First-principles data

| formula | case | theory | remark | result |
|---|---|---|---|---|
| bond scission of adsorbed CH3CH(CH3)CH3 that gives CH3C(CH3)CH3* and H* on ruthenium (0001) | - | harmonic transition-state theory on optB88-vdW//rev-vdW-DF2 | the same calculation in rev-vdW-DF2 missed its lab check on barriers | log10 of the forward rate constant in s⁻¹ (200 °C) 4.3; log10 of the forward rate constant in s⁻¹ (300 °C) 5.7; log10 of the forward rate constant in s⁻¹ (400 °C) 6.7; log10 of the backward rate constant in s⁻¹ (300 °C, per site at unit coverages) 6.9; log10 of the reaction probability per collision from the gas (300 °C) -4.3 |
| IrF6 + H → IrF5 + HF reaction with all species adsorbed on Ir(111) | - | harmonic transition-state theory on r2SCAN+rVV10//rev-vdW-DF2 | the same calculation in rev-vdW-DF2 missed its lab check on barriers; the saddle is only one stage's, and another may be higher; DFT didn't follow the whole path | log10 of the forward rate constant in s⁻¹ (200 °C, per site at unit coverages) 2.3; log10 of the forward rate constant in s⁻¹ (300 °C, per site at unit coverages) 4.1; log10 of the forward rate constant in s⁻¹ (400 °C, per site at unit coverages) 5.4; log10 of the backward rate constant in s⁻¹ (300 °C, per site at unit coverages) -2.7 |
| the reaction MoO3* → MoO2* + O* on Mo(321) | - | harmonic transition-state theory on r2SCAN+rVV10//rev-vdW-DF2 | the same calculation in rev-vdW-DF2 missed its lab check on barriers | log10 of the forward rate constant in s⁻¹ (200 °C) 11.9; log10 of the forward rate constant in s⁻¹ (300 °C) 12.1; log10 of the forward rate constant in s⁻¹ (400 °C) 12.2; log10 of the backward rate constant in s⁻¹ (300 °C, per site at unit coverages) 2.9; log10 of the reaction probability per collision from the gas (300 °C) 0.0 |
| the reaction RhO2* → RhO* + O* on Rh(211) | - | harmonic transition-state theory on RPBE//rev-vdW-DF2 | - | log10 of the forward rate constant in s⁻¹ (200 °C) 10.1; log10 of the forward rate constant in s⁻¹ (300 °C) 10.6; log10 of the forward rate constant in s⁻¹ (400 °C) 11.0; log10 of the backward rate constant in s⁻¹ (300 °C, per site at unit coverages) 6.9 |
| formation of AlH* and Me-amd* from AlH(Me-amd)* on the Al3Sc(111) surface terminated by aluminum and scandium | Me-amd: N,N'-dimethylacetamidinate | harmonic transition-state theory on RPBE//rev-vdW-DF2 | DFT didn't follow the whole path | log10 of the forward rate constant in s⁻¹ (200 °C) 0.6; log10 of the forward rate constant in s⁻¹ (300 °C) 2.4; log10 of the forward rate constant in s⁻¹ (400 °C) 3.7; log10 of the backward rate constant in s⁻¹ (300 °C, per site at unit coverages) 12.7 |